Calculated properties

Calculations on LuRuH4 (space group No. 40) with DFT (r2SCAN) yield an energy of formation of -0.51 eV/atom.
Calculations on Mo2O2(PO4)(P2O7) (space group No. 15) with r²SCAN+U yield an energy of formation of -2.21 eV/atom.
Calculations on RbCrMo2O8 (space group P-3m1) with r²SCAN+U yield an energy of formation of -2.13 eV/atom.
Calculations on Sc4HfSb5 (space group No. 71) with r²SCAN+rVV10 yield an energy of formation of -1.02 eV/atom.
Calculations on Sc2Pd3Zn (space group P-3m1) with DFT (r2SCAN) yield an energy of formation of -0.83 eV/atom.
With DFT (r2SCAN), we obtain for Ni2RhZn (space group Cmmm) an energy of formation of -0.12 eV/atom.
With DFT (r2SCAN), we obtain for TlCu(BF4)2 (space group R-3) an energy of formation of -2.60 eV/atom.
With r²SCAN+rVV10, we obtain for LiInZrBr6 (space group No. 163) an energy of formation of -1.42 eV/atom.
With DFT (r2SCAN), we obtain for Ba3MgAu (space group No. 12) an energy of formation of -0.31 eV/atom.
With DFT (r2SCAN), we obtain for BaAlNbO5 (space group No. 15) an energy of formation of -3.17 eV/atom.
Calculations on NaZnVF6 (space group No. 163) with r²SCAN+U yield an energy of formation of -2.96 eV/atom.
Calculations on CdGaCrO4 (space group Imma) with r²SCAN+U yield an energy of formation of -2.03 eV/atom.
With DFT (r2SCAN), we obtain for BaPr2Sc2O7 (space group No. 136) an energy of formation of -3.64 eV/atom.
With DFT (r2SCAN), we obtain for Mg2PtGaO6 (space group No. 146) an energy of formation of -1.84 eV/atom.
With r²SCAN+rVV10, we obtain for RbTiSeS2 (space group No. 2) an energy of formation of -1.40 eV/atom.
Calculations on Y2CoPt3Al4 (space group P-4m2) with DFT (r2SCAN) yield an energy of formation of -1.02 eV/atom.
With r²SCAN+rVV10, we obtain for Tl2CeDySe4 (space group No. 10) an energy of formation of -1.59 eV/atom.
With DFT (r2SCAN), we obtain for Y6GeP2S3 (space group No. 12) an energy of formation of -2.00 eV/atom.
With r²SCAN+rVV10, we obtain for RbFeSeS (space group No. 71) an energy of formation of -0.97 eV/atom.
With DFT (r2SCAN), we obtain for Sc6Rh5Ir (space group No. 65) an energy of formation of -1.08 eV/atom.
With DFT (r2SCAN), we obtain for Cu5Ga2Al (space group No. 139) an energy of formation of -0.10 eV/atom.
With r²SCAN+rVV10, we obtain for RbNaTl2Br8 (space group No. 82) an energy of formation of -1.01 eV/atom.
With DFT (r2SCAN), we obtain for Ba3Pd4Ag2 (space group No. 12) an energy of formation of -0.43 eV/atom.
Calculations on AuSbBr4 (space group No. 15) with r²SCAN+rVV10 yield an energy of formation of -0.39 eV/atom.
Calculations on Li2ErTmS4 (space group No. 10) with DFT (r2SCAN) yield an energy of formation of -2.14 eV/atom.
Calculations on Sc4HfIn5 (space group No. 123) with DFT (r2SCAN) yield an energy of formation of -0.49 eV/atom.
Calculations on CaPu2F11 (space group No. 72) with r²SCAN+U yield an energy of formation of -3.67 eV/atom.
Calculations on NaRhP2O7 (space group No. 4) with DFT (r2SCAN) yield an energy of formation of -2.05 eV/atom.
Calculations on ZrOSe (space group P4/nmm) with DFT (r2SCAN) yield an energy of formation of -2.60 eV/atom.
Calculations on Rb2HgHfI6 (space group No. 148) with r²SCAN+rVV10 yield an energy of formation of -1.17 eV/atom.
Calculations on Ba3La2UAs6 (space group No. 12) with r²SCAN+rVV10 yield an energy of formation of -1.42 eV/atom.
Calculations on RbK2DyV2O8 (space group No. 164) with DFT (r2SCAN) yield an energy of formation of -2.81 eV/atom.